DFT results

TmVO4 (I41/amd), (110) surface, 5.0 Å film / r²SCAN / E_vac − E_VBM 7.5 eV
(112̄0) CoAuIn₂Sb₂ surface (R3̄m, #166), 6.7 Å film / r2SCAN+rVV10 / E_surf 0.9 J/m2
V6W5Mo (Immm) / PET-MAD-S 1.6 (machine-learned potential) / bulk modulus B_0 204 GPa
SnLu₂Cl₂ (P3̄m1, #164), two-dimensional crystal, 1 layer / optB88-vdW / energy of cleavage 0.4 J/m2
(112̄0) rhombohedral BiBaO₃ surface, 9.3 Å film / HSE / computed minimum direct band gap 2.132 eV
BiSn₃Cu₂Au₂ (P3m1, #156), Cᵢ×, 32-atom cell, from the pure elements / r2SCAN+rVV10 (remark: doubtful) / defect formation enthalpy ΔH_f 3.8 eV
K2NaRhH6 (P-3m1) / r²SCAN / cell parameter a 5.824 Å / c-axis lattice parameter 5.626 Å
SnCaNa₂Br₆ (R3, #146), Hᵢ×, 30-atom cell / r²SCAN / displacement d_max of the most displaced host atom 0.448 Å